[r2SCAN+rVV10] AlCu (P4/mmm): density of states within about 0.2 eV of the Fermi level = 0.269 states/eV per atom, mean Fermi velocity = 8.960 10⁵ m/s